With transition-state theory on rev-vdW-DF2//r2SCAN+rVV10, we obtain for the reaction O-H* + HfCp(NMe2)3 → O-Hf(C5H5)(NMe2)2* + HNMe2 (HfCp(NMe2)3 = (cyclopentadienyl)tris(dimethylamido)hafnium) at a full inhibitor layer of butylphosphonic acid (bound by BuPO3H2 + OH* → PC4H10O3* + H2O; 3.3 per nm²), less one molecule per cell, on non-crystalline HfO2 with 6.7 surface OH groups per square nanometer (1.19 nm² cell, gas at 10 Pa) (remark: not checked against measurements; from a constrained structure, not a true saddle; one patch of a glass that a learned potential made; with estimated vibrations) a common logarithm of the net per-site reaction rate in s⁻¹ at 150 °C, competition from other reactions ignored of 1.1, a common logarithm of the net per-site reaction rate in s⁻¹ at 250 °C, competition from other reactions ignored of -0.4 and a common logarithm of the net per-site reaction rate in s⁻¹ at 350 °C, competition from other reactions ignored of -1.5.
Calculations on the reaction O-H* + MoO2Br2 → O-MoOBr2(OH)* on non-crystalline Al2O3 with 7.2 surface OH groups per square nanometer (1.11 nm² cell, gas at 10 Pa) with transition-state theory on ωB97M-V//r2SCAN+rVV10 (remark: r2SCAN+rVV10 missed its lab check on sticking probabilities; includes a surface proton's move; one patch of a glass that a learned potential made; the product can fall back, so it assumes a further step that takes 1 s; the slab has a lower form; with estimated vibrations) yield a common logarithm of the net per-site reaction rate in s⁻¹ at 150 °C, competition from other reactions ignored of -8.0, a common logarithm of the net per-site reaction rate in s⁻¹ at 250 °C, competition from other reactions ignored of -6.4, a common logarithm of the net per-site reaction rate in s⁻¹ at 350 °C, competition from other reactions ignored of -6.2 and a common logarithm of the net per-site reaction rate in s⁻¹ at 450 °C, competition from other reactions ignored of -7.3.
With transition-state theory on rev-vdW-DF2//r2SCAN+rVV10, we obtain for the reaction [C4H10O3P]* + MoCl5 → Cl* + [C4H10O3P]MoCl4* at a full inhibitor layer of butylphosphonic acid (bound by BuPO3H2 → PC4H10O3* + ½ H2; 5.4 per nm²), less one molecule per cell, on clean W(110) (1.48 nm² cell, gas at 10 Pa) (remark: not checked against measurements; from a constrained structure, not a true saddle; the adsorbed precursor is ionized, so this holds only at about one per cell; the product can fall back, so it assumes a further step that takes 1 s; the reference layer relaxed to a lower form; the top may be a constrained point on the way into the layer; with estimated vibrations) a common logarithm of the net per-site reaction rate in s⁻¹ at 250 °C, competition from other reactions ignored of 0.3, a common logarithm of the net per-site reaction rate in s⁻¹ at 400 °C, competition from other reactions ignored of -0.2 and a common logarithm of the net per-site reaction rate in s⁻¹ at 550 °C, competition from other reactions ignored of -1.3.
Calculations on the reaction Mo(cht)(CO)3 → Mo(cht)(CO)2* + CO (Mo(cht)(CO)3 = tricarbonyl(cycloheptatriene)molybdenum) at a full inhibitor layer of bis(dimethylamino)dimethylsilane (bound by SiMe2(NMe2)2 + H* → SiC4H12N* + C2H7N; 2.1 per nm²), less one molecule per cell, on non-crystalline SiO2 with 4.1 surface OH groups per square nanometer (1.45 nm² cell, gas at 10 Pa) with transition-state theory on HSE06-D3(BJ)//r2SCAN+rVV10 (remark: not checked against measurements; a lower path may exist; an unconfirmed saddle; one patch of a glass that a learned potential made; the reference layer relaxed to a lower form; the separated products may be too high; the slab has a lower form; with estimated vibrations) yield a common logarithm of the net per-site reaction rate in s⁻¹ at 150 °C, competition from other reactions ignored of -14.6, a common logarithm of the net per-site reaction rate in s⁻¹ at 250 °C, competition from other reactions ignored of -11.6 and a common logarithm of the net per-site reaction rate in s⁻¹ at 350 °C, competition from other reactions ignored of -9.7.
Calculations on the reaction [C2H3O2]* + Hf(OtBu)4 → OtBu* + [C2H3O2]Hf(OtBu)3* (Hf(OtBu)4 = tetrakis(tert-butoxo)hafnium) at a full inhibitor layer of acetic acid (bound by AcOH → C2H3O2* + ½ H2; 7.6 per nm²) on clean Ru(0001) (1.57 nm² cell, gas at 10 Pa) with transition-state theory on optB88-vdW//r2SCAN+rVV10 (remark: not checked against measurements; a surface atom is drawn up, over an unknown barrier; from a constrained structure, not a true saddle; its electronic state is in doubt; the final products' energy is unknown; with estimated vibrations) yield a common logarithm of the net per-site reaction rate in s⁻¹ at 150 °C, competition from other reactions ignored of -73.0, a common logarithm of the net per-site reaction rate in s⁻¹ at 250 °C, competition from other reactions ignored of -60.1 and a common logarithm of the net per-site reaction rate in s⁻¹ at 350 °C, competition from other reactions ignored of -51.2.
With transition-state theory on rev-vdW-DF2//r2SCAN+rVV10, we obtain for the reaction N-H* + SiH3Cl → N-SiH2Cl* + H2 on NH2/NH-terminated amorphous Si3N4 (4.3 NH2/nm², 4.3 NH/nm²) (1.16 nm² cell, gas at 10 Pa) (remark: this method missed its lab check on sticking probabilities; its edge-sharing tetrahedra may be unusually reactive; one patch of a glass that a learned potential made; other bonds change too; the slab has a lower form; with estimated vibrations) a common logarithm of the net per-site reaction rate in s⁻¹ at 150 °C, competition from other reactions ignored of -8.5, a common logarithm of the net per-site reaction rate in s⁻¹ at 250 °C, competition from other reactions ignored of -6.9, a common logarithm of the net per-site reaction rate in s⁻¹ at 350 °C, competition from other reactions ignored of -5.7 and a common logarithm of the net per-site reaction rate in s⁻¹ at 450 °C, competition from other reactions ignored of -4.9.